First-principles data

| formula | space group | system | theory | remark | result |
|---|---|---|---|---|---|
| gas-phase bond fission of TiClI yielding TiI + Cl | - | - | ωB97M-V//ωB97X-D3(BJ) | not checked against measurements | bond dissociation energy D_0 5.00 eV |
| one In atom on free-standing monolayer h-BN with a six-atom hole (one ring) whose 6 rim atoms each carry one H | - | at the transition state for passing through | r2SCAN+rVV10 | - | sheet deformation energy 1.21 eV |
| gaseous Fe(C4H6) | - | name: (butadiene)iron | ωB97M-V//ωB97X-D3(BJ) | - | multiplicity of the most stable spin state 5 |
| CoSi | P2₁3 | W dopant on a Si site | r2SCAN meta-GGA | not checked against measurements | ΔE_f relative to the most stable W site (Co-rich limit set by E_f = 0 for a native defect) 0.00 eV; ΔE_f relative to the most stable W site (Si-rich limit set by E_f = 0 for a native defect) 1.39 eV; relative formation energy of W (most stable site = 0) at chemical potentials midway between the two limits 0.00 eV |